Computed values

According to GGA-PBEsol, CuBS2 in I-42d has a mean atomic volume of 13.8 A^3/atom.
According to HSE06+BSE, CdHf2Mg2O8Zn in Imm2, no. 44 has a refractive index at 589 nm including excitonic effects of 1.996.
According to GGA-PBEsol, Cu4P2Sr in R-3m, no. 166 (remark: without LO-TO splitting) has a highest optical phonon frequency at Γ of 298 cm^-1.
At the PET-OMat-S (machine-learned potential) level, AgTaZn in P4/nmm, no. 129 shows a wavenumber of the lowest-lying optical phonon at the Brillouin zone centre (negative if imaginary) of 49.67 cm^-1.
At the LDA level, C2TaV2 in R-3m, no. 166 shows a near-Fermi-level density of states (DOS, window half-width ≈ 0.2 eV) of 0.507 states/eV per atom.
At the r²SCAN level, Cd2HgMgO4 in R3m, no. 160 shows a calculated VBM–CBM gap of 0.00 eV.
At the LDA level, AlAs2In3PSb in Cm, no. 8 shows a formation energy per atom of -0.22 eV per atom.
According to BLYP, Cd8Se3Te5 in P3m1, no. 156 (remark: doubtful: it includes the strain energy of another functional's geometry) has a formation energy per atom of -0.54 eV per atom.